First-principles data

compound & system & method & remark & avg. NN bond length at the Be atom [Å] & displacement of the Be atom from its ideal lattice site [Å] & average bond length of the replaced host atom before doping [Å] \\
\hline
F-43m InSb host with beryllium incorporated at 1.56% of the indium lattice positions (2.3×10²⁰ cm⁻³) & r2SCAN+rVV10 cell dimensions of the dopant-free crystal, periodic dopants in the neutral charge state, local point group -43m & DFT-r2SCAN & not checked against measurements & 2.516 & 0.00 & 2.824 \\